Calculated properties

an O vacancy near the interface of monoclinic HfO2(001) on amorphous SiO2, 0.6 Å into the amorphous SiO2 from interface 1, at a site bonded to 1 Hf + 1 Si; DFT-HSE06 (remark: one site in one model; shallow levels aren't counted); stable charge with the Fermi level at the VBM of monoclinic HfO2 2 e; stable charge with the Fermi level at the CBM of monoclinic HfO2 -1 e